DFT results

Ag2HgSiTe2Se2 [C2] was studied in r²SCANh, where its cell volume per atom equals 28.3 Å3/atom.

MgHg2Se3 [Imm2] was studied in r2SCAN meta-GGA, where its cell volume per atom equals 28.3 Å3/atom.